Computed values

unsupported (011) nanosheet comprising 5 cationic layers of orthorhombic Pbcn-Hf$_{0.5}$Zr$_{0.5}$O$_2$, indexed on a 4.9 × 5.7 × 5.2 Å cell, Hf and Zr in alternate planes, bare / r2SCAN+rVV10 (remark: not checked against measurements; it may have no barrier to the lower form; only metastable) / spacing between cation layers 1 and 2 (counted from the face with the higher vacuum level): 1.778 Å / spacing between cation layers 2 and 3 (counted from the face with the higher vacuum level): 1.921 Å / spacing between cation layers 3 and 4 (counted from the face with the higher vacuum level): 1.965 Å / spacing between cation layers 4 and 5 (counted from the face with the higher vacuum level): 1.740 Å